First-principles data

When a neutral Mn vacancy in MnTi₂O₄ in I4₁/amd, No. 141 (28-atom cell) is calculated with r2SCAN, the density of states within about 0.4 eV of the Fermi level is 0.467 states/eV per atom, the spin polarisation near the Fermi level is 23.03 %, the net spin moment of the cell is 18.44 μB and the largest spin moment on one atom is 4.391 μB.
We ran r2SCAN on SnPd₇Te₈ in Cm, No. 8 (far pair) (remark: doubtful) and found that its interaction energy of the pair (negative for attraction) is 0.085 eV.
When CrAu₈ in I4/mmm, No. 139 is calculated with r2SCAN, the net moment is 0.50 μB/atom.
We ran PBEsol on a substitutional Cu impurity at the Mg site (next to 2 S and 2 Te) in Mg₃Zn₃S₂Te₄ in P1, No. 1 (1 in 9) and found that its substitution energy is 2.45 eV.
We ran r2SCAN on a (112̄0) slab of CoAuIn₃ in P3m1, No. 156 (9.0 Å film) and found that its density of states within about 0.2 eV of the Fermi level is 0.520 states/eV per atom.
We ran PBEsol on a (001) slab of Mn₃P in Cmcm, No. 63 (6.9 Å film) (remark: not the ground state; doubtful) and found that its density of states within about 0.2 eV of the Fermi level is 1.008 states/eV per atom, its spin polarisation near the Fermi level is -5.65 % and its largest spin moment on one atom is 2.866 μB.
We ran r²SCAN+rVV10 on Sc₄Pd₂Ag in R3̄m, No. 166 and found that its density of states within about 0.2 eV of the Fermi level is 0.746 states/eV per atom.
When a neutral Pt vacancy (next to 3 Pt) in La2Pt3Sn in P63/mmc (36-atom cell, from the pure elements) is calculated with r2SCAN, the defect formation energy is 1.46 eV.
When a (110) slab of Co₂Pt₂Cu in Imm2, No. 44 (6.4 Å film) is calculated with PBEsol+DMFT, the largest lasting moment of a d shell in the paramagnet is 1.572 μB, the largest instantaneous moment of a d shell is 1.875 μB and the mass enhancement of the quasiparticles is 3.533.
When TlSO₂F in P2₁/m, No. 11 is calculated with r2SCAN, the volume is 18.8 Å³/atom.
We ran EAM (force field) on PdFe₃CuNi₂ in P1, No. 1 and found that its volume is 12.0 Å³/atom.
We ran HSEsol on AgCu₉ in P4/mmm, No. 123 and found that its calculated band gap is 0.00 eV.
We ran PBEsol on a substitutional Cs impurity at the K site in a sheet of KOsOCl₄ (1 in 4) and found that its work function is 6.57 eV.
When a neutral Sn vacancy in Pb2Sn2SSe3 in R-3m (32-atom cell, from the pure elements) is calculated with HSE06 (remark: doubtful: it includes the strain energy of another functional's geometry), the defect formation energy is 1.01 eV.
We ran PBEsol on TaTi₃Pt₂Al₆ in P3m1, No. 156 and found that its energy of formation is -0.65 eV/atom.
We ran PBEsol on a substitutional Mo impurity at the Cr site in cubic Laves phase TaCr₂ (1 in 16) and found that its density of states within about 0.4 eV of the Fermi level is 1.056 states/eV per atom.
We ran PBEsol on Pb3Sn2STe4 in R3m and found that its lowest optical phonon at the zone centre (negative if imaginary) is 25.38 cm⁻¹.
When a substitutional Mo impurity at the vanadium site in MgV₂Ga₄ in I4/mmm, No. 139 (1 in 8) is calculated with PBEsol (remark: doubtful: the cells may be in different spin or electronic states, so their differences needn't come from the stated change), the density of states within about 0.4 eV of the Fermi level is 0.461 states/eV per atom.
When a (110) slab of NiO₂F in C222₁, No. 20 (7.9 Å film) is calculated with PBEsol, the density of states within about 0.2 eV of the Fermi level is 0.502 states/eV per atom, the spin polarisation near the Fermi level is 20.15 % and the largest spin moment on one atom is 0.657 μB.
We ran r2SCAN on a substitutional N impurity at the O site (site 2 of 2) in LiRuO₃ in C2/m, No. 12 (5.56% N) and found that its density of states within about 0.4 eV of the Fermi level is 0.419 states/eV per atom.
We ran HSEsol on Co substituting for Al (site 2 of 2) in Al4Zr2C5 in C2/m (1 in 12) and found that its density of states within about 0.4 eV of the Fermi level is 0.151 states/eV per atom, its spin polarisation near the Fermi level is 15.98 %, its net spin moment of the cell is 2.424 μB and its largest spin moment on one atom is 2.248 μB.
When a (101) slab of Ta₂Ge in I4/mcm, No. 140 (10.0 Å film) is calculated with PBEsol, the density of states within about 0.2 eV of the Fermi level is 0.758 states/eV per atom.
We ran LDA on a (001) slab of Ti₂MoC₃ in Pnma, No. 62 (9.1 Å film) and found that its work function is 4.46 eV.
We ran r2SCAN on a (100) slab of In₄GaAs₄Sb in I4̄m2, No. 119 (6.5 Å film) and found that its electron affinity is 4.51 eV.